First-principles data

crystal  space group  method  remark  formation energy [eV/atom]
Ta2Co3Ag  #166  optB88-vdW  doubtful: it includes the strain energy of another functional's geometry  0.14
PbIrPAs  #156  PET-OMAD-S (machine-learned potential)  doubtful: it relaxed to a cell whose proportions differ from the given one's by over 8%  0.06
YAlSe3  #167  r2SCAN  doubtful: it includes the strain energy of another functional's geometry  -1.37
NiCuIn  #156  PBEsol  doubtful: it includes the strain energy of another functional's geometry  -0.03
Ta3Fe3S8  #166  MACE-MPA-0 (machine-learned potential)  -  -0.61
ordered Ca4Zn0.5Cd0.5O5  #166  MACE-MPA-0 (machine-learned potential)  -  -2.73
Sn2SbTaO6  #25  PBEsol  -  -1.54
ordered Nb1.5Ta1.5Al  #25  rSCAN  doubtful: it includes the strain energy of another functional's geometry  -0.18
Nb3WPt4Si4  #6  vdW-DF  doubtful: it includes the strain energy of another functional's geometry  -0.48
Mo3ReS8  #187  PBE+D3(BJ)  -  -0.86
BaSr2Hf3O9  #164  LAK  doubtful: it includes the strain energy of another functional's geometry  -3.74
PtPd2CoSi4  Pm  SevenNet-0 (machine-learned potential)  -  -0.60
HfZr3S8  Pmm2  PBE  -  -1.34
ZrWB4  #187  WC  doubtful: it includes the strain energy of another functional's geometry  -0.53
In2NP  #31  PBE  -  0.06
CsRbNaScF6  #129  PBE  -  -3.32